Ca₂Fe₂Ge₂N(010) slab (space group C2/m, monoclinic), 3.9 Å slab by r2SCAN+rVV10 -> density of states within about 0.2 eV of the Fermi level 0.580 states/eV per atom
Cs₂Rb₃CuSb₂ (space group R3m, rhombohedral) by PBEsol -> energy of mixing from Cs5CuSb2 and Rb5CuSb2 in the R-3m structure -10.32 meV/atom, hole mass (harmonic mean over directions) 0.989 m_e
cobalt metal(0001) slab (space group P6/mmm, hexagonal), 8.8 Å slab by HSE06 (remark: doubtful: the run may have ended in a false, metastable or unconverged electronic or spin state) -> work function 5.04 eV [experiment: Co (P63/mmc): work function 5.2 eV (single crystal, (0001) face, angle-resolved photoemission)]
perovskite YTiO₃, Ge dopant on an O site (Ge_O) (4-fold site), sublattice concentration 1/24 by HSE06 (remark: doubtful) -> calculated widest gap near the Fermi level 0.779 eV [experiment: undoped YTiO3 (perovskite, Pnma): band gap 1.0 eV (Mott insulator)]
InGa4As4Sb (space group Imm2), Se substituting for Sb, 1 in 5 by r2SCAN (remark: doubtful) -> substitution energy -0.40 eV
ordered BiSbS₀.₅Te₂.₅ (space group P2/m, monoclinic), 2D sheet, 1-layer by TASK -> electron affinity 3.91 eV
InGaCuO4 (space group Cm) by r2SCAN -> volume 11.6 Å³ per atom
FePt2Ni8 (space group C2/m), (100) surface, 12.3 Å film by PBEsol -> net magnetic moment 0.81 μB per atom
Au₆Cu (space group P4/mmm, tetragonal), neutral Au vacancy (V_Au) (12-fold site), 28-atom supercell by r2SCAN -> mean outward shift of the defect site's first shell of neighbours -0.068 Å, largest shift of a host atom 0.090 Å
La3FeGa3Ge2 (space group P-62m), (10-10) surface, 18.5 Å film by PBEsol -> density of states within about 0.2 eV of the Fermi level 0.443 states/eV per atom
Ba₆S₅Te (space group C2/m, monoclinic), Bi dopant on a Te site (Bi_Te), sublattice concentration 1/4 by SOGGA11-X (remark: doubtful) -> calculated widest gap near the Fermi level 2.464 eV
HfTiSi(101̄0) slab (space group P6̄2m, hexagonal), 18.0 Å slab by rev-vdW-DF2 -> density of states within about 0.2 eV of the Fermi level 0.762 states/eV per atom
VPt₈ (space group I4/mmm, tetragonal) by PET-OMat-S (machine-learned potential) -> bulk modulus 241 GPa
Zr₂TiO₆(100) slab (space group P4₂/mnm, tetragonal), 7.1 Å slab by HISS+SOC -> electron affinity 4.01 eV
ordered Hf₀.₅Zr₀.₃₇₅Ti₀.₁₂₅ (space group Pmn2₁, orthorhombic) by PBEsol -> elastic Debye temperature 250.6 K
ScV₃O₆ (space group R3, rhombohedral) by PBEsol+DMFT -> calculated band gap 0.00 eV